| Compound | System | Method | Remark | Transition level above valence band of amorphous InGa3Zn2O8 (+4/+3) [eV] |
|---|---|---|---|---|
| N replacing O near the interface of an amorphous Al₂O₃ layer on amorphous InGa₃Zn₂O₈ | 1.2 Å into the amorphous Al2O3 from interface 1, at a site bonded to 2 Al + 1 Ga | HISS | one site in one model; a metastable level in HSE06; includes a wider rearrangement of the stack; not converged with the cell's size; an unsure charge correction; the same calculation in HSE06 missed its lab check | 2.21 |